Calculated properties

K3Au3Bi2 [No. 164] / r2SCAN+rVV10 / density 6.11 g/cm3 / formation energy with respect to competing phases 57 meV per atom / cohesive energy per atom 2.76 eV atom⁻¹
NaAlTe2 [I-42d] / HSEsol / computed energy gap 3.1 eV
CsRbAu2 [Amm2] / HSE06 hybrid DFT / computed direct gap Eg^dir 0.33 eV
Li5Ge [P-3m1] / the RPA on formation and cohesion (on PBEsol's orbitals) / formation energy in the random phase approximation -0.25 eV atom⁻¹ / atomisation energy per atom within the random phase approximation (RPA) 2.08 eV atom⁻¹
BaSrSF2 [No. 129] / r2SCAN+rVV10 / ΔEf -3.5 eV atom⁻¹
Ta2O5 (tantalum pentoxide) [No. 12] / HSE06 hybrid DFT / computed energy gap 3.8 eV [measured: Ta2O5 (phase not stated): band gap 4.0 eV (n-type)]
TlBiO2 [No. 129] / r2SCAN+rVV10 / density 9.45 g/cm3 / formation energy with respect to competing phases 96 meV per atom / cohesive energy per atom 3.66 eV atom⁻¹ / density of states at the Fermi energy 0.10 per eV per atom
BaMgSn [No. 129] / r2SCAN+rVV10 / compression modulus 35 GPa